Computed values

bare (111) face of iridium, reaction Hf(NMe2)4 → C8H23HfN4* + H* (by C-H scission; Hf(NMe2)4 = tetrakis(dimethylamido)hafnium) at a full inhibitor layer of (dimethylamino)trimethylsilane (bound by SiMe3(NMe2) → SiC5H14N* + ½ H2; 1.9 per nm²), 1.59 nm² supercell by r2SCAN+rVV10 -> Bader charge of the reacting Ir atom at the transition state 0.00 e, Bader charge of the reacting C atom at the transition state 0.36 e, Bader charge of the reacting H atom at the transition state 0.02 e